First-principles data

Compound & Space group & Case & Theory & Calculated smallest direct gap [eV] \\
\hline
GaAlSb2 & R3m & -2.25% uniaxial strain along [0001] & HSE06@PBE & 0.605 \\
Ca$_{2}$Ta$_{2}$O$_{7}$ & Fd-3m, No. 227 & -0.75% (111) biaxial strain & HSE06@PBE & 4.311 \\